DFT results

At the DFT-PBE level, GaHg (P213) shows a density of states within about 0.2 eV of the Fermi level of 0.449 states/eV per atom.

At the DFT-PBEsol level, the (010) surface of MoFe (Cmme) (6.3 Å film) shows a density of states within about 0.2 eV of the Fermi level of 0.969 states/eV per atom, a spin polarisation near the Fermi level of -15.22 % and a largest spin moment on one atom of 2.320 μB.

At the revPBE level, the (100) surface plane of PtCuAl₄ (No. 97) (6.0 Å thick film) (remark: doubtful) shows a density of states within about 0.2 eV of the Fermi level of 0.421 states/eV per atom.

According to MS2, NbSSe (No. 160) has a density of states within about 0.2 eV of the Fermi level of 0.865 states/eV per atom and a mean Fermi velocity of 2.338 10⁵ m/s.

According to DFT-PBE, the (001) surface plane of MnFe₂CoNi₂ (No. 10) (12.2 Å thick film) has a density of states within about 0.2 eV of the Fermi level of 0.671 states/eV per atom, a spin polarisation near the Fermi level of -37.43 % and a largest spin moment on one atom of 3.222 μB.

At the DFT-PBE level, a (111) film of Fe3Pt (about 9 Å thick, with Ni for the outermost Fe) shows a density of states within about 0.2 eV of the Fermi level of 0.998 states/eV per atom and a largest spin moment on one atom of 2.865 μB.

At the DFT-PBE level, the (100) surface plane of PdCu₅ (No. 12) (6.3 Å thick film) shows a density of states within about 0.2 eV of the Fermi level of 0.412 states/eV per atom.

According to DFT-PBEsol, NbMoN₂ (No. 194) has a density of states within about 0.2 eV of the Fermi level of 0.349 states/eV per atom.

According to DFT-PBEsol, the (001) surface plane of MnFe₂Co₂ (No. 12) (13.3 Å thick film) has a density of states within about 0.2 eV of the Fermi level of 1.076 states/eV per atom, a spin polarisation near the Fermi level of 7.09 % and a largest spin moment on one atom of 2.657 μB.

According to DFT (LDA), the (110) surface plane of face-centered cubic Sn (5.1 Å thick film) has a density of states within about 0.2 eV of the Fermi level of 0.673 states/eV per atom.

According to DFT-PBE, the (100) surface plane of Cu2Sb-type Fe₂As (3.7 Å thick film) has a density of states within about 0.2 eV of the Fermi level of 0.770 states/eV per atom, a spin polarisation near the Fermi level of -27.07 % and a largest spin moment on one atom of 2.377 μB.

At the DFT-PBEsol level, the (11-20) surface plane of WC-type NbN (4.4 Å thick film) shows a density of states within about 0.2 eV of the Fermi level of 0.892 states/eV per atom.

At the optB86b-vdW level, Pt₂Al₃ (No. 164) shows a density of states within about 0.2 eV of the Fermi level of 0.176 states/eV per atom.

At the rev-vdW-DF2 level, a 2D form of TaWS₄ (No. 6) (1L nanosheet) shows a density of states within about 0.2 eV of the Fermi level of 0.462 states/eV per atom.

According to DFT-PBE, the (110) surface plane of OsCoSb₄ (No. 10) (11.3 Å thick film) has a density of states within about 0.2 eV of the Fermi level of 0.536 states/eV per atom.

According to revPBE, the (001) surface of rock-salt InN (Fm-3m) (7.0 Å film) has a density of states within about 0.2 eV of the Fermi level of 0.107 states/eV per atom.

At the DFT-PBE level, PtNiSi2 (Pmc21) shows a density of states within about 0.2 eV of the Fermi level of 0.247 states/eV per atom.

According to DFT (LDA), the (0001) surface plane of omega-phase Ti (12.1 Å thick film) has a density of states within about 0.2 eV of the Fermi level of 1.007 states/eV per atom.

According to DFT-PBEsol, the (100) surface plane of Co₂Cu (No. 12) (9.0 Å thick film) has a density of states within about 0.2 eV of the Fermi level of 0.993 states/eV per atom, a spin polarisation near the Fermi level of -67.11 % and a largest spin moment on one atom of 1.776 μB.

According to DFT (LDA), the (001) surface plane of Sn₄Ge₃ (No. 12) (12.1 Å thick film) has a density of states within about 0.2 eV of the Fermi level of 0.422 states/eV per atom.

At the DFT-PBE level, the (100) surface plane of BaAg₂As₂ (No. 139) (9.0 Å thick film) shows a density of states within about 0.2 eV of the Fermi level of 0.219 states/eV per atom.

At the DFT-PBEsol level, the (10-10) surface plane of VCrSe₂ (No. 164) (6.3 Å thick film) (remark: not the ground state) shows a density of states within about 0.2 eV of the Fermi level of 0.851 states/eV per atom, a spin polarisation near the Fermi level of 15.94 % and a largest spin moment on one atom of 3.173 μB.

According to DFT-PBEsol, the (100) surface of WVO4 (Cmmm) (13.2 Å film) (remark: not the ground state) has a density of states within about 0.2 eV of the Fermi level of 0.405 states/eV per atom, a spin polarisation near the Fermi level of 19.87 % and a largest spin moment on one atom of 1.144 μB.

According to DFT-PBEsol, the (11-20) surface plane of anti-CdCl2-type Y₂C (8.9 Å thick film) has a density of states within about 0.2 eV of the Fermi level of 0.985 states/eV per atom.

According to DFT-PBE, the (010) surface of Nb2AsP (Imm2) (6.8 Å film) has a density of states within about 0.2 eV of the Fermi level of 0.636 states/eV per atom.

According to DFT-PBE, the (001) surface plane of IrCo₂ (No. 15) (10.4 Å thick film) has a density of states within about 0.2 eV of the Fermi level of 1.304 states/eV per atom, a spin polarisation near the Fermi level of -13.86 % and a largest spin moment on one atom of 1.786 μB.

According to DFT-r2SCAN, the (11-20) surface plane of TaP (No. 187) (11.5 Å thick film) has a density of states within about 0.2 eV of the Fermi level of 0.337 states/eV per atom.

At the PW91 level, the (10-11) surface of SrAl2Si2 (P-3m1) (13.0 Å film) (remark: doubtful) shows a density of states within about 0.2 eV of the Fermi level of 0.060 states/eV per atom.

At the DFT-r2SCAN level, the (100) surface plane of ZrCuSi₂ (No. 129) (7.3 Å thick film) shows a density of states within about 0.2 eV of the Fermi level of 0.514 states/eV per atom.

According to r2SCAN+rVV10, a 2D form of 3R-NbS₂ (No. 160) (1L nanosheet) has a density of states within about 0.2 eV of the Fermi level of 0.918 states/eV per atom.

According to r2SCAN+rVV10, a sheet of MoSeTe (Pnma) (1 layer) (remark: doubtful) has a density of states within about 0.2 eV of the Fermi level of 0.157 states/eV per atom.

According to DFT-PBE, the (110) surface plane of Hf₂RuNi (No. 123) (4.5 Å thick film) has a density of states within about 0.2 eV of the Fermi level of 0.648 states/eV per atom.